Calculated properties

- Mg5Ga4Sn (P4/mmm, No. 123): DFT-r2SCAN ε″ (interband, 3 eV) 8.5, ε″ (interband, 5 eV) 2.0
- ScRh2Bi (Fm-3m, No. 225): DFT-r2SCAN ε″ (interband, 3 eV) 9.6, ε″ (interband, 5 eV) 11
- HfPoS (P3m1, No. 156): r2SCAN+rVV10 ε″ (interband, 3 eV) 6.3, ε″ (interband, 5 eV) 7.6
- Ti8Ga4C3N (P-3m1, No. 164): DFT-r2SCAN ε″ (interband, 3 eV) 14, ε″ (interband, 5 eV) 12